According to r²SCAN+rVV10, the reaction PHC(CH3)3* → PH* + H* + CH2C(CH3)2(g) (β-hydride elimination; the group's β H atom goes to a surface Ge atom that is two bonds from its site) at the two atoms of one dimer (Ge-PHC(CH3)3 and Ge-H) on Ge-terminated Si(001)-(2×1), clean apart from the reaction site, with Ge as the top atomic layer (2.36 nm² cell) has a H-Ge bond length of the newly formed bond in the product of 1.54 Å.